Calculated properties

MgHgSn2As4 [I-4] by r2SCAN with spin-orbit coupling => CBM spin splitting (r2SCAN) 0.000 meV, linear-in-k spin-splitting parameter of the conduction band edge from r²SCAN 0.62 eV Å, Rashba character of the spin texture around the conduction band minimum in r²SCAN 0.00 %, single-axis share of the spin texture at the conduction band minimum in r²SCAN 50 %, r²SCAN-calculated overall uniaxial share of spin polarisation at the conduction band edge 50 %, valley splitting at the valence band maximum (r2SCAN) 0.000 meV
Ag₂HgS₂SiTe₂ [C2, no. 5] by r2SCAN with spin-orbit coupling => CBM spin splitting (r2SCAN) 0.000 meV, linear-in-k spin-splitting parameter of the conduction band edge from r²SCAN 0.16 eV Å, Rashba character of the spin texture around the conduction band minimum in r²SCAN 58 %, single-axis share of the spin texture at the conduction band minimum in r²SCAN 84 %, r²SCAN-calculated overall uniaxial share of spin polarisation at the conduction band edge 84 %, valley splitting at the valence band maximum (r2SCAN) 0.000 meV
ordered Mg₀.₂₅Cd₀.₇₅Te [Amm2, no. 38] by r2SCAN with spin-orbit coupling => CBM spin splitting (r2SCAN) 0.000 meV, linear-in-k spin-splitting parameter of the conduction band edge from r²SCAN 0.06 eV Å, Rashba character of the spin texture around the conduction band minimum in r²SCAN 100 %, single-axis share of the spin texture at the conduction band minimum in r²SCAN 56 %, r²SCAN-calculated overall uniaxial share of spin polarisation at the conduction band edge 56 %, valley splitting at the valence band maximum (r2SCAN) 0.000 meV
Br₆In₂Sn [R3, no. 146] by r2SCAN with spin-orbit coupling => CBM spin splitting (r2SCAN) 0.000 meV, linear-in-k spin-splitting parameter of the conduction band edge from r²SCAN 0.06 eV Å, Rashba character of the spin texture around the conduction band minimum in r²SCAN 70 %, single-axis share of the spin texture at the conduction band minimum in r²SCAN 49 %, r²SCAN-calculated overall uniaxial share of spin polarisation at the conduction band edge 49 %, valley splitting at the valence band maximum (r2SCAN) 0.000 meV
Cd3Zn2TeSe4 [Imm2] by r2SCAN with spin-orbit coupling => CBM spin splitting (r2SCAN) 0.000 meV, linear-in-k spin-splitting parameter of the conduction band edge from r²SCAN 0.07 eV Å, Rashba character of the spin texture around the conduction band minimum in r²SCAN 74 %, single-axis share of the spin texture at the conduction band minimum in r²SCAN 94 %, r²SCAN-calculated overall uniaxial share of spin polarisation at the conduction band edge 94 %, valley splitting at the valence band maximum (r2SCAN) 0.000 meV
O₅Pb₃Ti [P2₁, no. 4] by r2SCAN with spin-orbit coupling => CBM spin splitting (r2SCAN) 24 meV, valley splitting at the valence band maximum (r2SCAN) 0.000 meV
As₂₇Ga₂₆Re [F4̄3m, no. 216] by r2SCAN with spin-orbit coupling => CBM spin splitting (r2SCAN) 7 meV, linear-in-k spin-splitting parameter of the conduction band edge from r²SCAN 0.33 eV Å, Rashba character of the spin texture around the conduction band minimum in r²SCAN 100 %, single-axis share of the spin texture at the conduction band minimum in r²SCAN 50 %, r²SCAN-calculated overall uniaxial share of spin polarisation at the conduction band edge 33 %, valley splitting at the valence band maximum (r2SCAN) 0.000 meV